Calculated properties

HSE06 predicts that cubic BeCs₂O₄Si [F4̄3m, no. 216] has a calculated bandgap of 7.2 eV.

r2SCAN gives tetragonal CaP₂Rh₂ [I4/mmm, no. 139] a density of 6.57 g cm⁻³, a decomposition energy (negative if stable) of 32 meV per atom, an E_coh per atom of 5.01 eV per atom and an electronic DOS g(EF) of 0.63 per eV per atom.

HSE06 predicts that K3AcO3 [Pm-3m] has a calculated lowest direct bandgap of 2.47 eV.

r2SCAN predicts that tetragonal BiGd₄Si₂ [I4̄2d, no. 122] has a density of 7.93 g cm⁻³, a decomposition energy (negative if stable) of 60 meV per atom, an E_coh per atom of 4.77 eV per atom and an electronic DOS g(EF) of 0.47 per eV per atom.

r2SCAN predicts that orthorhombic CuKTe₃Zr [Cmcm, no. 63] has a density of 5.36 g cm⁻³, a decomposition energy (negative if stable) of -41 meV per atom, an E_coh per atom of 3.83 eV per atom and an electronic DOS g(EF) of 0.04 per eV per atom.

r2SCAN+rVV10 gives tetragonal caesium lead bromide [P4/mbm, no. 127] a density of 4.87 g cm⁻³, a decomposition energy (negative if stable) of 19 meV per atom and an E_coh per atom of 3.14 eV per atom. Measurements on CsPbBr3 (orthorhombic, Pnma) find a density of 4.86 g/cm³.

HSEsol gives hexagonal AsKSn [P6₃mc, no. 186] a calculated lowest direct bandgap of 0.95 eV, a density of 4.20 g cm⁻³ and a decomposition energy (negative if stable) of -49 meV per atom.

r2SCAN+D4 predicts that triclinic Cl₂OSe [P1̄, no. 2] has a density of 2.72 g cm⁻³ and a decomposition energy (negative if stable) of 20 meV per atom.

PBE predicts that hexagonal Os₂Zr [P6₃/mmc, no. 194] has a formation energy of -0.4 eV per atom.

PBE predicts that ThCr2Si2-type As₂BaCo₂ [I4/mmm, no. 139] has a net spin moment of 0.2 Bohr magnetons per atom.

r2SCAN+rVV10 predicts that tetragonal MnN₂Th₂ [I4/mmm, no. 139] (non-spin-polarized) has a formation energy of -0.4 eV per atom.

r2SCAN+rVV10 gives trigonal silver thioaluminate [P3m1, no. 156] a density of 4.56 g cm⁻³, a decomposition energy (negative if stable) of 53 meV per atom and an E_coh per atom of 4.11 eV per atom. Experimentally, AgAlS2 (chalcopyrite, I-42d) has a density of 3.94 g/cm³.